Ru(0001)-p(2×2)-O (θ = 1/4, hcp sites), surface Ru atom (bonded to 9 Ru, and to 2 C of the adsorbate; 1.1 Å below the adsorbate-free surface's top heavy atom) beside intact adsorbed thiophene, coverage 0.99 × 10¹⁴ cm⁻²; RPBE ΔSCF on r2SCAN+rVV10 geometries (remark: its lab check passed, but had no case like this; partly dissociated, with a bond stretched by over 18%; a bond of the surface opens); Ru 3d5/2 XPS peak position on a Fermi-referenced binding-energy scale calibrated with one measured line 279.90 eV; ΔBE(Ru 3d5/2) vs. the substrate peak -0.10 eV